Computed values

We ran HSE06 on orthorhombic IrTi₂Zr (space group Ama2) (remark: doubtful: it includes the strain energy of another functional's geometry) and found that its formation energy is -0.5 eV per atom.

When monoclinic F₈SrY₂ (space group C2) is calculated with HSE06, the formation energy is -4.2 eV per atom.